{"compound": "amorphous CaMgSi2O6", "system": "one N2 molecule", "method": "transition-state theory on r2SCAN+rVV10", "remark": "not checked against measurements; a learned potential made the glass; uncertain by an order of magnitude or more; a real film may be far more permeable; in some cells a lower path may be missing", "5-cell median of log₁₀ permeability at 25 °C in the dilute limit, with permeability in mol·m/(m²·s·Pa)": -48.8, "5-cell median of log₁₀ permeability at 200 °C in the dilute limit, with permeability in mol·m/(m²·s·Pa)": -36.4, "5-cell median of log₁₀ permeability at 400 °C in the dilute limit, with permeability in mol·m/(m²·s·Pa)": -30.1, "5-cell median of log₁₀ permeability at 900 °C in the dilute limit, with permeability in mol·m/(m²·s·Pa)": -23.6}
{"compound": "transition state for the gas-phase ligand-exchange reaction NiCl2 + Al(C2H5)3 → Ni(C2H5)Cl + Al(C2H5)2Cl", "system": "singlet path, step 2 of 2", "method": "ωB97X-D3(BJ)", "magnitude of the imaginary wavenumber [1/cm]": 40, "nickel–aluminum interatomic distance for the additional bond joining the reactants [angstrom]": 2.43, "Ni-Al Mayer bond order (extra bond between the reactants)": 0.30, "Hirshfeld charge of the first reactant fragment [e]": -0.21}
{"compound": "the reaction SiH2Cl2* → SiHCl2* + H* on Co/Si-terminated CoSi(100) precovered with 3.2 Me-amd per nm²", "system": "1.56 nm² cell, Me-amd: N,N'-dimethylacetamidinate", "method": "RPBE//rev-vdW-DF2", "remark": "the layer rearranges into a lower form than its reference; the layer has a lower arrangement that the search missed; only an estimate, as no saddle converged", "activation energy of the reverse reaction from the separately adsorbed products [eV]": 0.49}
{"compound": "non-crystalline In–Ga–Zn oxide with [In]:[Ga]:[Zn] = 10:1:1", "system": "Zn atom (bonded to 5 O; 3.36 Å from the defect) at interstitial H (charge +1; as a hydroxyl; nearest metals In at 2.5 Å, In at 2.6 Å, In at 2.6 Å, In at 2.7 Å and In at 3.2 Å)", "method": "HSE06 on r2SCAN geometries", "remark": "such values missed their lab check; a learned potential made the glass", "⁶⁷Zn quadrupolar coupling constant C_Q [MHz]": -17.0}
{"compound": "a-InGaZnO4 at a low density of 5.53 g/cm³", "system": "O atom (bonded to 3 In and 1 Zn; 3.80 Å from the defect) at an O vacancy with one H 2.5 Å away (charge -1; as H on metal; the missing O was bonded to 4 In; the metals nearest to the vacant site are In at 1.9 Å, In at 2.0 Å, In at 2.5 Å, In at 2.7 Å and Ga at 3.6 Å)", "method": "HSE06 on r2SCAN geometries", "remark": "such values missed their lab check; a learned potential made the glass; metals trap two of the electrons, and in HSE06 such forms are almost never as stable as charge +1; includes a lasting rearrangement of the glass", "¹⁷O NMR quadrupolar coupling parameter C_Q [MHz]": -1.47}
{"compound": "NH3-mediated Si–N bond cleavage in the Si(NH2)2(OH)-NHSiH3 cluster model of SiN_x in water", "system": "3 further explicit waters, etchant at 1 mol/L, associative path", "method": "r2SCAN-D4/SMD//B3LYP-D4", "remark": "this method missed its lab check; another of the molecules may react from a side branch more easily; ωB97M-V's Si-N barriers are far below those from measured etch rates", "lg(k/s⁻¹) per bond from Eyring theory at 25 °C and c(etchant) = 1 mol/L": -0.8}
{"compound": "Ta2O5 (amorphous, 4.7 surface OH per nm²)", "system": "C atom (in C4H13N2OTi; bonded to 3 H and N; C-N 1.47 Å; one of 2 alike) of the adsorbed product of the step O-Ti(NMe2)3* + H2O → O-Ti(NMe2)2(OH)* + HNMe2 (earlier: Ti(NMe2)4 binds at O-H and loses NMe2 as HNMe2), coverage 0.79 per nm²", "method": "HSE06 ΔSCF on r2SCAN+rVV10 geometries", "remark": "its lab check passed, but had no case like this; one small patch, and a learned potential made the glass; the surface is metastable, as it has a lower form; the product may have lower forms", "C 1s binding energy (referenced to the vacuum level of the adsorbate-free surface, calibrated to one measured line) [eV]": 289.63}
{"compound": "zinc-blende gallium monoarsenide", "system": "As vacancy complexed with Si incorporated on the As sublattice, charge +1, spin 1/2, about Cs symmetry, nucleus: Ga with 4 As at 2.45 to 2.47 Å, 4.02 Å from the atom with the most spin, mean of 2 alike", "method": "DD-PBE0 on HSE06 geometries", "remark": "this charge is never the stable one", "N↑ − N↓ in the atom's Voronoi cell [electrons]": 0.015}
{"compound": "clean β-Si3N4(0001) surface", "system": "surface Si atom (bonded to 3 N, and to Ru of the adsorbate; 0.2 Å below the adsorbate-free surface's top heavy atom) beside intact adsorbed RuCp2, coverage 0.67 per nm²", "method": "r2SCAN on r2SCAN+rVV10 geometries", "remark": "the surface is metastable, as it has a lower form; partly dissociated, with a bond stretched by over 18%", "ground-state Bader charge of Si [e]": 2.51, "final-state Bader charge of Si, including the core-hole charge [e]": 2.12}
{"compound": "initially bare diamond(100), with symmetric dimers (2×1), after adsorbing 15.8 Cl per nm²", "system": "1.01 nm² cell", "method": "RPBE//r2SCAN+rVV10", "remark": "a rebuilt layer, which a real surface needn't reach; r2SCAN+rVV10 missed its lab check on level shifts; r2SCAN+rVV10's magnetism here may be an artefact", "change in the vacuum level from the unmodified surface, with potentials aligned deep in the slab [eV]": 0.09}
{"compound": "cleavage of the Si-C bond in SiF3-CF3 by aqueous F⁻, a cluster model for as-deposited and plasma-treated low-k dielectrics", "system": "3 further explicit waters, etchant at 1 mol/L, associative path", "method": "r2SCAN-D4/SMD//B3LYP-D4", "remark": "this method missed its lab check; no saddle was found, so a constrained structure stands in for it", "Gibbs free energy of the first transition state (Si-F bond formation) relative to the separated reactants at 25 °C [kJ mol⁻¹]": 28.0}
{"compound": "clean GaN(10-10)", "system": "C atom (bonded to O and Co, and to N of the surface) of intact adsorbed CoCp(CO)2, coverage 1.01 per nm²", "method": "r2SCAN on r2SCAN+rVV10 geometries", "remark": "less sure, as electrons probably drifted into a level that the hole pulls down", "final-state Bader charge of C, including the core-hole charge [e]": 0.20, "adsorbate Bader electron gain in the core-hole state (overstates charge transfer)": 0.92}
{"compound": "bare (110)-oriented rutile SnO2 surface", "system": "etch step *OH + *OH → *O + H2O(g) (H2O forming from OH and a neighbouring OH; once the site has reacted with 2 HBr), 1.29 nm² cell", "method": "HSE06-D3(BJ)//r2SCAN+rVV10", "remark": "sensitive to the slab's thickness", "calculated thin-slab band gap including surface states at the transition state [eV]": 1.69, "calculated electronic band gap of the thin slab model at the end of the step, including surface states, with any evolved gas removed [eV]": 1.63, "vacuum-aligned highest occupied level of the product slab, free of gaseous products [eV]": -7.92, "lowest unoccupied eigenvalue of the reacted slab, referenced to the vacuum level, with no gas-phase products present [eV]": -6.29}
{"compound": "(101) surface of α-cristobalite SiO2 with 4.9 Q³ silanols/nm²", "system": "band of the symmetric C-H stretch of CH3 bonded to Si (3 modes per cell) at the reacting site before the step O-SiMe3* + Sn(NMe2)4 → O-Sn(NMe2)3* + SiMe3(NMe2) (earlier: SiMe3(NMe2) binds at O-H and loses NMe2 as HNMe2), 1.6 nm² cell", "method": "DFT-PBEsol", "remark": "not checked against measurements", "IIR per cell (E ⊥ surface) [km/mol]": 1.6}
{"compound": "the gas-phase protolysis PtF6 + HBr → PtBrF5 + HF", "method": "ωB97X-D3(BJ)", "ΔS_rxn at 298 K and 1 bar [J/(mol K)]": 19.4, "reaction zero-point energy change ΔE_ZPE [kJ mol⁻¹]": 2.5}
{"compound": "surface Al(CH3)3 splitting into Al(CH3)2 and CH3, all adsorbed, on Al/Ir-terminated IrAl(110) precovered with 2.9 PF3 per nm²", "system": "1.02 nm² cell", "method": "harmonic transition-state theory on optB88-vdW//rev-vdW-DF2", "remark": "the same calculation in rev-vdW-DF2 missed its lab check on clean surfaces' barriers; a bond is so stretched that an adsorbate may be little more than its pieces; an adsorbed state may be short-lived; no saddle, as the path falls straight to the products", "log10 k_fwd (s⁻¹) at 200 °C": 12.9, "log10 k_fwd (s⁻¹) at 300 °C": 13.0, "log10 k_fwd (s⁻¹) at 400 °C": 13.1}